First-principles data

Mo2BC (Cmcm), compare: mixture by DFT (LDA) -> volume in LDA 10.01 Å³ per atom, formation energy in LDA -0.343 eV per atom
ordered K$_{0.5}$Na$_{0.5}$NO$_2$ (C2/m), compare: mixture by DFT (LDA) -> volume in LDA 14.31 Å³ per atom, formation energy in LDA -1.172 eV per atom
PdY$_3$C (Cmcm), compare: mixture by DFT (LDA) -> volume in LDA 20.43 Å³ per atom, formation energy in LDA -0.511 eV per atom
Sn$_2$Cu$_2$Ba (C2/m), compare: mixture by DFT (LDA) -> volume in LDA 22.39 Å³ per atom, formation energy in LDA -0.387 eV per atom